Computed values

Si(111) covered by 1 ML H (one per top Si atom), etch step (*Si)3SiH + Cl2(g) → (*Si)3SiCl + HCl(g) (Cl2 replacing H), A = 1.15 nm² per surface cell
functional: HSE06-D3(BJ)//r²SCAN+rVV10 with a ωB97M-V cluster correction
remark: r2SCAN+rVV10 missed its lab check on barriers; a lower path may exist
activation energy from the adsorbed state: 0.78 eV
transition-state energy relative to the separated reactants: 0.63 eV
energy barrier of the back reaction from the adsorbed products: 3.57 eV
overall barrier including desorption (largest rise from any state to a later one): 0.78 eV